DFT results

DFT (PBEsol) predicts that Ga5P2As2Sb [Imm2] has an enthalpy of formation of -0.28 eV/atom.